First-principles data

Within r²SCAN, for the best-conducting or the mean polarisation, intermetallic La₂CoSn₄ (Amm2) (wavelength: 633, thickness: 10) (remark: above a zero of ε1 at 0.53 eV that is too damped to count) is found to have a lowest plasmon energy ħω_p (highest-conductivity or averaged polarization) of 13.18 eV.